Simulation summary

[HISS] O vacancy with added NH near the interface of SiO2 on the polar faces of 4H-SiC, 0.7 Å into the amorphous SiO2 from interface 2, the C face, (000-1), of 4H-SiC against SiO2 (remark: one site in one model; shallow levels aren't counted): stable charge state at the VBM of 4H-SiC = 1 e, most stable charge state when E_F lies at the CBM of 4H-SiC = 0.00 e